First-principles data

Task: estimate the LAK on r2SCAN geometries result for AlSb (F-43m) with C on 1.56% of the Sb sites (2.7×10²⁰ cm⁻³) (periodic array of neutral dopants, at the undoped r2SCAN+rVV10 lattice, no spin-orbit coupling) (remark: the same calculation in HSE06 missed its lab check).
Answer: calculated energy gap change due to doping, between the band edges of host character -0.044 eV

Q: What does LAK on r2SCAN geometries give for the F-43m InAs host with phosphorus incorporated at 1.56% of the arsenic lattice positions (2.8×10²⁰ cm⁻³) (periodic dopant array, charge state q = 0, cell fixed to the undoped r2SCAN+rVV10 lattice, no SOC) (remark: the same calculation in HSE06 missed its lab check)?
A: The calculated energy gap change due to doping, between the band edges of host character is 0.004 eV.